Simulation summary

a Ti vacancy in a stack of amorphous HfO2 and amorphous SiO2 between TiN(001) electrodes with 1.7 more O per nm², in the electrode's outer plane at interface 1 (with the amorphous HfO2), at a site bonded to 5 N + 1 O, 8.6×10¹³ per cm² by r2SCAN meta-GGA (remark: one site in one model) => shortest distance across the vacancy, N-N 3.06 Å
a Ti vacancy in a stack of orthorhombic Hf0.5Zr0.5O2 between TiN(111) electrodes with 5.6 more O per nm², 2.3 Å inside the electrode from interface 1, at a site bonded to 6 N, 6.3×10¹³ per cm² by r2SCAN meta-GGA (remark: one site in one model) => shortest distance across the vacancy, N-N 3.09 Å
Ti vacancy in a stack of amorphous SiO2 between TiN(001) electrodes with 1.7 more O per nm², site in the electrode's interface layer (interface 1), CN(N) = 5, 8.6×10¹³ cm⁻² by r2SCAN meta-GGA (remark: one site in one model) => shortest distance across the vacancy, N-N 3.08 Å